{"compound": "tetragonal NbPd3Zn2", "space_group": "P4/mmm", "system": "(110) face, 6.0 Å thick layer", "method": "r²SCAN+rVV10", "work function [eV]": 4.5}